Simulation summary

[binary-encounter-Bethe (BEB) theory on G0W0 levels//ωB97X-D3(BJ)] gaseous Al(vinyl)Cl, name: chloro(vinyl)aluminium (remark: not checked against measurements): peak position of the electron-impact ionization cross section = 64 eV
[RPBE//r²SCAN+rVV10] (110) face of W carrying half a monolayer of O adatoms in threefold hollows with 2×1 periodicity, following adsorptive uptake of 10.6 Cl per nm², removal of one surface atom as WOCl4(g), lateral cell area of 1.13 nm² (remark: not checked against measurements; a rebuilt layer, which a real surface needn't reach; an upper bound): E_removal (easiest site found, any ligands from the surface) = 1.20 eV
[RPBE//rev-vdW-DF2] reaction Ir(EtCp)(cod)(g) + 13/12 HCHO(g) → Ir(s) + 13/6 cyclo[C(CHCH3)CHCHCHCH](g) + 11/12 CH4(g) + 13/12 H2O(g), cod: 1,5-cyclooctadiene (remark: this method missed its lab check, putting depositions too far uphill): electronic contribution to the reaction energy = -0.68 eV, ΔG_rxn (200 °C, each gas at 1 bar) = -2.74 eV, ΔG_rxn (300 °C, each gas at 1 bar) = -3.14 eV, ΔG_rxn (400 °C, each gas at 1 bar) = -3.54 eV
[LAK on r²SCAN geometries] amorphous indium gallium zinc oxide with an atomic ratio of In:Ga:Zn = 2:1:3, O atom (bonded to 1 Ga and 2 Zn at 1.86 to 1.92 Å), sample 3, generated by quenching, no defect introduced (remark: such values missed their lab check; a learned potential made the glass): ¹⁷O quadrupole coupling C_Q (eQV_zz/h) = 3.98 MHz
[ωB97X-D3(BJ)] transition state of the gas-phase ligand exchange Rh(EtCp)(cod) + Al(CH3)3 → Rh(CH3)(cod) + Al(EtCp)(CH3)2, singlet path, step 1 of 2; cod: 1,5-cyclooctadiene: Al–C distance (bond formed in the reaction) = 2.32 Å, Mayer bond order for the aluminum–carbon bond established in the course of the reaction = 0.45
[r²SCAN+rVV10] hydroxylated α-Al2O3(0001) (5.1 terminal OH/nm², 5.1 bridging OH/nm²), B atom (in BCl2; bonded to 2 Cl, and to 2 O of the surface) of reacted BCl3 (split into BCl2 (on O) and Cl (on Al)), surface coverage 0.73 nm⁻² (remark: other products may be lower): shortest B–Cl bond length = 1.81 Å, largest bonded B–Cl distance = 1.85 Å, length of the B-O bond to the substrate = 1.50 Å, vertical distance above the highest heavy atom of the adsorbate-free surface = 0.9 Å
[a mean-field microkinetic model on r²SCAN+rVV10//rev-vdW-DF2 (worse than guessing on published processes)] thermal ALD of ZrAl3 on Al-terminated D023-ZrAl3(110) from Zr(N(CH3)2)4, then AlCl3, then H2, doses: 10 Pa for 2 s then 100 Pa for 10 s then 100 Pa for 10 s, with 5 s purges (remark: this model missed its lab check; growth from the precursor alone may be false; the model has no sink for the precursor's carbon, so any that stays limits growth; some by-products' volatility is assumed; saturation is unsure, as dense layers rebuild the surface; unlimited, CVD-like growth from an endless supply of gas, with solid ZrN favoured; the precursor alone deposits more if its residues can form a compound; not yet steady): net areal density of Al atoms added per cycle at 400 °C = 0.71 atoms/nm², net areal density of Zr atoms added per cycle at 400 °C = 0.33 atoms/nm²
[r²SCAN on r²SCAN+rVV10 geometries] hydroxyl-covered m-HfO2(-111) with terminal OH at 2.3/nm², bridging OH at 2.3/nm² and H2O at 2.3/nm², surface Hf atom (bonded to 6 O, and to O of the adsorbate; 2.0 Å below the adsorbate-free surface's top heavy atom) beside intact adsorbed acetylacetone (enol), surface coverage 0.76 nm⁻² (remark: at best metastable, as a reacted form is lower): Hf Bader charge (ground state) = 2.68 e, Bader charge of Hf with the core hole (hole charge included) = 2.84 e
[HSE06] interstitial H near the amorphous SiO2/β-Ga2O3(010) interface, 2.1 Å into the β-Ga2O3 from interface 2, bonded to 1 O at charge +1, bonded to 1 O at charge -1, Fermi level at the VBM of β-Ga2O3, against H2 molecules (remark: one site in one model; not checked against measurements): E^f (q = +1) = -4.22 eV
[HISS] wurtzite AlN (P63mc), Os on Al's site, net spin 0 μB at charge +1 and 1 μB at charge 0 (remark: such values missed their lab check): full width at half maximum of the emission band at 0 K for electron capture at charge +1 = 0.54 eV, emission FWHM at 0 K for hole capture in charge state 0 = 0.55 eV
[r²SCAN] a-InZnO (In:Zn = 5:1), In atom (bonded to 6 O; 3.64 Å from the defect) at two interstitial H from a split H2 (charge 0; as one H on metal and a hydroxyl; the metals nearest to either H are In at 1.8 Å, Zn at 2.3 Å, Zn at 2.4 Å, In at 2.8 Å and In at 2.8 Å) (remark: not checked against measurements; a learned potential made the glass; with the core hole its sign may differ): initial-state In 1s binding energy relative to the average for indium in the defect-free film = -0.03 eV, initial-state In 1s core-level binding energy shift relative to the same atom in the defect-free structure = -0.06 eV
[r²SCAN ΔSCF on r²SCAN+rVV10 geometries] clean p(2×2)-reconstructed Si0.5Ge0.5(100) surface with asymmetric dimers, Cl atom (bonded to Zr; one of 2 alike) of intact adsorbed ZrCl4, surface coverage 0.82 nm⁻² (remark: its lab check passed, but had no case like this; one random arrangement of the alloy): Cl 2p3/2 BE (vs. E_vac of the adsorbate-free surface, one-point calibration to experiment) = 203.44 eV
[HSE06 + transition-state theory with a kT/h prefactor] an N vacancy near the interface of Si3N4 on Si(001), 0.5 Å into the Si from interface 2, total charge +1, reaction: among the atoms of the N vacancy + H2, a step that breaks Si-Si and H-H and forms Si-H, Si-H and Si-H (remark: one path at one site in one model; a more direct path may be much lower; not checked against measurements): common logarithm of the forward rate coefficient in s⁻¹, with zero-point correction, at 125 °C = 8.8, common logarithm of the forward rate coefficient in s⁻¹, with zero-point correction, at 400 °C = 10.7, log10 of the reverse-reaction rate per second with zero-point vibrational energy correction, 125 °C = -5.2, log10 of the reverse-reaction rate per second with zero-point vibrational energy correction, 400 °C = 2.4
[r²SCAN+rVV10//rev-vdW-DF2] reaction Ni(EtCp)2* + H* → Ni(EtCp)* + EtCpH* on Ni/Si-terminated NiSi(010) (axes b < a < c), EtCpH: 1-ethylcyclopentadiene (remark: the same calculation in rev-vdW-DF2 missed its lab check; the path may rise further; only an estimate, as no saddle converged): activation energy E_a (reference: reactants adsorbed separately) = 1.39 eV
[PBEsol ΔSCF on r²SCAN+rVV10 geometries] MgO(111) (hydroxylated, bridging OH: 13.1 nm⁻²), F atom (bonded to 3 Mg of the surface) of reacted WF6 (split into F5OW (with O from the slab, with no bond to the surface) and F (on Mg)), surface coverage 1.09 nm⁻² (remark: its lab check passed, but had no case like this; other products may be lower): F 1s BE (vs. E_vac of the adsorbate-free surface, one-point calibration to experiment) = 687.51 eV
[LAK on r²SCAN geometries] amorphous In-Ga-Zn oxide (In:Ga:Zn = 1:1:4), O atom (bonded to 1 In, 1 Ga and 1 Zn at 1.81 to 2.13 Å), defect-free, quenched sample 5 (remark: such values missed their lab check; a learned potential made the glass): ¹⁷O quadrupole coupling C_Q (eQV_zz/h) = 4.50 MHz
[HSE06 at r²SCAN's lattice] B4 zinc oxide, complex of N at the O position and Na at the Zn position, charge +4, C1 symmetry, local vibrational mode: the 3rd highest of 5 found about its light atoms (remark: its lab check passed, but had no case like this; further local modes may be missing): harmonic frequency = 868 cm⁻¹
[HSE06] Cl_O in amorphous In-Ga oxide (In:Ga = 1:5), on a threefold-coordinated O site with Ga (1.85, 1.86 Å) and In (2.18 Å) neighbors in the pristine host (remark: a learned potential made the glass; not checked against measurements; one site in one model): Fermi level, counted upwards from the conduction band minimum, at which the ion takes two electrons and parts into a neutral O vacancy and a distant ion (charge +1) = 0.24 eV
[HSE06] interstitial O near the interface of amorphous HfO2 on amorphous In3GaZn2O8, 4.3 Å into the amorphous In3GaZn2O8 from interface 2, bonded to 2 In + 2 Zn at charge +2, bonded to 3 In + 1 Zn at charge -2 (remark: one site in one model; a metastable level; the glass itself may hold the carrier; includes a wider rearrangement of the stack; not converged with the cell's size; this method missed its lab check): trap energy E_T − E_V for the -1/-2 transition, with respect to the a-HfO2 valence band = 1.01 eV, CTL (-1/-2) depth below the a-HfO2 CBM = 4.54 eV
[LDA on PBEsol geometries] cubic tantalum (Ta) (Im-3m), iodine atoms randomly occupying tantalum lattice sites, N_defects/N_sites = 6.0/100: electronic density of states at the Fermi energy, N(E_F) = 1.1 states/(eV atom)
[ωB97M-V/C-PCM//B3LYP-D4] the aqueous cleavage of the Si-O bond of SiF3-OH by water (helped by H3PO4), 3 further explicit waters, etchant at 1 mol/L, an alternative to the lowest path found, associative path (remark: this method missed its lab check; a structure keeps a stray imaginary mode): largest free energy barrier at 25 °C measured from the reactants or any preceding minimum = 54.1 kJ/mol
[DD-PBE0 on HSE06 geometries] monoclinic ZrO2 (P21/c), Nb on Zr's site next to a vacancy of O, charge 0, spin 1/2, on the O site with 4 Zr at a mean 2.21 Å, about C1 symmetry, nucleus: Nb with 6 O at 2.04 to 2.26 Å, part of the defect and with the most spin (remark: not checked against measurements): ⁹³Nb quadrupolar coupling constant (C_Q) = -91.1 MHz
[DD-PBE0 on r²SCAN geometries] Zn atom dissolved interstitially in amorphous Ta3N5, charge state q = +2, electron chemical potential at midgap, average over the cells' most stable sites (remark: not checked against measurements; a learned potential made the glass): E_sol (ref. free Zn atom) = -2.70 eV
[rev-vdW-DF2] dissociation of adsorbed SiClCH2CHCH2 into adsorbed SiCH2CHCH2 and Cl on the Co/Si-terminated CoSi2(110) surface (remark: this method missed its lab check; the surface itself rearranges): forward activation barrier from the adsorbed reactant = 0.70 eV
[HISS] C on Si's site with added H near the interface of nitrided SiO2 on the polar faces of 4H-SiC, 3.2 Å deep on the 4H-SiC side of interface 1, nitrided SiO2/Si-face 4H-SiC(0001) (remark: one site in one model; the passivant doesn't stay bonded at the defect; not checked against measurements): energy released on binding a free H atom, with the defect in charge state +1 both before and after = 3.84 eV, energy released on binding a free H atom, with the defect in charge state 0 both before and after = 2.89 eV, energy released on capture of an isolated hydrogen atom from vacuum (E_F − E_V = 0 in 4H-SiC) = 3.84 eV, energy cost of removing the bound H as a free atom with E_F at mid-gap of 4H-SiC = 2.89 eV
[optB88-vdW//rev-vdW-DF2] reaction Si2Cl6* → 2 SiCl3* on Si-terminated TaSi2(10-12) precovered with 5.2 I per nm², simulation cell of 1.53 nm² in the surface plane (remark: the same calculation in rev-vdW-DF2 missed its lab check on clean surfaces' barriers; only an estimate, as no saddle converged): forward activation barrier from the adsorbed reactant = 2.18 eV, energy of the activated complex relative to the reactant in the gas phase = 1.41 eV
[rev-vdW-DF2] hydroxylated (101) face of α-cristobalite SiO2 with 4.9 OH nm⁻² present as single silanols, band of the bend of OH bonded to Si (mixed with the Si-O stretch of OH bonded to Si; the lower in wavenumber of 2 such; 3 modes per cell) at the reacting site after the step O-H* + Hf(OiPr)4 → O-Hf(OiPr)3* + iPrOH, lateral cell size 1.6 nm² (remark: not checked against measurements; the product may have lower forms): infrared intensity I_⊥ (per cell, field perpendicular to the surface plane) = 150 km/mol
[HSE06 on r²SCAN geometries] amorphous In-Ga oxide (In:Ga = 1:1), In atom (neighbours O at 2.08, 2.15, 2.16, 2.22 and 2.44 Å; H at 1.82 Å; nearest metal Ga at 3.03 Å; 1.82 Å from the defect) at an O vacancy holding one H (charge -1; as H on metal; the missing O was bonded to 3 In and 1 Ga; nearest metals In at 1.6 Å, Ga at 1.7 Å, In at 2.4 Å, In at 2.4 Å and Ga at 3.6 Å) (remark: such values missed their lab check, which had only other elements; a learned potential made the glass; metals trap two of the electrons, and in HSE06 such forms are almost never as stable as charge +1): nuclear quadrupole interaction constant C_Q(¹¹⁵In) = -312 MHz, EFG tensor asymmetry = 0.58
[transition-state theory with Eckart tunneling on ωB97M-V//ωB97X-D3(BJ)] gas-phase abstraction Rh(C2H4)2(acac) + Cl → Rh(CH3C(O)CHC(CH2)O)(C2H4)2 + HCl, acac: acetylacetonate (remark: not checked against measurements; a lower saddle may exist; the pair may be trapped as a complex): log10 of the high-pressure-limit rate constant (cm³ molecule⁻¹ s⁻¹) at 100 °C = -10.6, log10 of the high-pressure-limit rate constant (cm³ molecule⁻¹ s⁻¹) at 200 °C = -10.8, log10 of the high-pressure-limit rate constant (cm³ molecule⁻¹ s⁻¹) at 300 °C = -10.9, log10 of the high-pressure-limit rate constant (cm³ molecule⁻¹ s⁻¹) at 400 °C = -10.9
[ωB97M-V/C-PCM//B3LYP-D4] F⁻-induced Ge–O bond scission in the GeO2 model cluster Ge(OGeH3)2(OH)-OGeH3 in water, microsolvated by 3 extra waters, 1 mol/L etchant, associative route (remark: this method missed its lab check): Gibbs energy change ΔG for forming the prereaction complex from the separated reactants at 25 °C = 20.1 kJ/mol, first transition-state free energy referenced to the reactants at infinite separation (germanium–fluorine bond formation, 25 °C) = 28.3 kJ/mol, relative free energy ΔG of the adduct IM1 at 25 °C (separated reactants taken as zero) = 1.6 kJ/mol, free energy at 25 °C of the second activated complex (2 hydrogen transfers) relative to the sum of the individual reactant free energies = 62.9 kJ/mol, relative Gibbs energy of the adduct INT2 (25 °C, separated reactants as zero) = 62.8 kJ/mol, relative Gibbs energy of intermediate 3 (adduct, 25 °C, separated reactants = 0) = 60.3 kJ/mol
[r²SCAN] polar orthorhombic (Pca21) Hf0.5Zr0.5O2 with Al on 3.12% of the cation sites and H on 1.56% of the anion sites, stress-free, one quasi-random Zr16Hf15AlO63H cell, uniform polarization reversal with the polar and spacer layers swapping roles (remark: not checked against measurements): E_reversed − E_initial (dopants fixed in place) = 17.4 meV per formula unit, ferroelectric polarization P_s along c, half of the total reversal 2P_s = 49.7 μC/cm2
[r²SCAN+rVV10] polar orthorhombic (Pca21) Hf0.75Zr0.25O2 with Y on 12.5% of the cation sites and compensating vacancies on 3.12% of the O sites, stress-free, one quasi-random Hf21Zr7Y4O62 cell, single domain, axis 1 the long one and 3 along the polarization as counted from fluorite (remark: not checked against measurements): elastic modulus C44 = 77 GPa, elastic modulus C55 = 64 GPa, elastic modulus C66 = 103 GPa